DFT results

[HSE06 on r2SCAN geometries] amorphous InGaZnO4, O atom (bonded to 3 In; 3.75 Å from the defect) at an O vacancy holding one H (charge +1; as H on metal; the missing O was bonded to 1 In, 2 Ga and 1 Zn; nearest metals Zn at 2.0 Å, Ga at 2.2 Å, In at 2.3 Å, Zn at 3.3 Å and Ga at 3.4 Å) (remark: such values missed their lab check; a learned potential made the glass; includes a lasting rearrangement of the glass): electric quadrupole coupling constant C_Q of the O-17 nucleus = 5.16 MHz